Computed values

LuAsO4 in I41/amd | r2SCAN | √⟨u²⟩ per Cartesian component for Lu at 298 K 0.063 Å | √⟨u²⟩ per Cartesian component for As at 298 K 0.060 Å | √⟨u²⟩ per Cartesian component for O at 298 K 0.088 Å
calcium yttrium sulfide CaY4S7 in Cm, #8 | r2SCAN | mean LO phonon frequency ωLO 30 meV